When Sn3O2Br2 (Cmcm) is calculated with DFT-HSE06, the theoretical direct band gap is 2.32 eV and the theoretical SOC-corrected band gap is 2.31 eV. When rhombohedral C60 polymer (carbon) is calculated with HSE06+D3, the theoretical direct band gap is 1.50 eV, the density ρ is 2.03 g/cc and the energy relative to competing phases is 434 meV/atom. As measured, C (diamond, Fd-3m) has a smallest direct gap of 7.3 eV (298 K). As measured, C (hexagonal, P63/mmc) has a density of 2.26 g/cm³ (293 K).